DFT results

When $\mathrm{Ti_{In}}$ in ZnInGaO$_{4}$ (space group #160) (ordered host, defect in charge state +1) is calculated with HSE06 (remark: its small supercell probably lowers the symmetry), the on-site spring constant k$_{min}$ of titanium in the most compliant direction is 11.4 eV/Å², the middle eigenvalue of the on-site force-constant matrix of Ti is 18.1 eV/Å² and the on-site force constant of Ti along the stiffest direction is 18.1 eV/Å². We ran transition-state theory on r²SCAN+rVV10 on the reaction GaCH3(g) + H* → GaH(CH3)* (insertion in a surface bond) at a surface Ga atom on H-covered GaN(0001) (H on three top atoms in four, 1.05 nm² cell) (remark: not checked against measurements) and found that its log₁₀ of the first-order rate constant for reaction from the adsorbed state, in s⁻¹, at 700 °C is 5.2, its log₁₀ of the first-order rate constant for reaction from the adsorbed state, in s⁻¹, at 900 °C is 6.5 and its log₁₀ of the first-order rate constant for reaction from the adsorbed state, in s⁻¹, at 1100 °C is 7.4. We ran optB88-vdW//r²SCAN+rVV10 on tetrakis(dimethylamido)molybdenum adsorbed on a full inhibitor layer of acetic acid (bound by AcOH + NH2* → C2H3O2* + NH3; 4.3 per nm²), less one molecule per cell, on amorphous Si$_{3}$N$_{4}$, surface groups: 4.3 NH$_{2}$/nm² + 4.3 NH/nm² (supercell area of 1.16 nm²) (remark: not checked against measurements; one patch of a glass that a learned potential made; the slab has a lower form) and found that its molecular adsorption energy, E(surface + molecule) − E(surface) − E(molecule) is -1.03 eV. When an O-site vacancy at the (010)-plane 180° domain wall in Pca2₁ orthorhombic HfO$_{2}$ (Pbca-like boundary, tetragonal distortion in antiphase, polar layers in registry, net defect charge 0 e, at reduced coordinates (0.25, 0.75, 0.25) of the nonpolar parent phase, 3-fold O site, one defect every 53 Å² of boundary) is calculated with LDA on r²SCAN+rVV10 geometries (remark: not checked against measurements), the defect–domain-wall binding energy (positive = attractive) is 0.016 eV and the absolute energy difference between the two domains is 0.001 eV.